## a-InGaZnO4, O atom (bonded to 2 In and 1 Zn; to 3 In and 1 Zn without the defect; 3.46 Å from the defect) at an O vacancy (charge +2; the missing O was bonded to 1 In and 3 Zn; nearest metals Zn at 2.0 Å, In at 2.2 Å, Zn at 2.4 Å, Zn at 2.7 Å and Zn at 3.3 Å)
r2SCAN results
remark: such values missed their lab check; a learned potential made the glass; includes a lasting rearrangement of the glass
quadrupole coupling C_Q of ¹⁷O: 4.10 MHz
field-gradient asymmetry η: 0.69